- Al₂NbTa in Cmmm, no. 65: PBEsol E_f -0.25 eV per atom